Computed values

Si (silicon), tin–iron complex (Sn<sub>Si</sub>–Fe<sub>i</sub>), charge +1, spin 3/2, about C2v symmetry, nucleus: Si with 4 Si at 2.35 to 2.36 Å, 4.77 Å from the atom with the most spin, mean of 2 alike by PBEsol on HSE06 geometries (remark: the isotropic part lacks core polarization) => isotropic ²⁹Si hyperfine coupling a 2.58 MHz, axial ²⁹Si hyperfine coupling b (A∥ = a + 2b) -0.20 MHz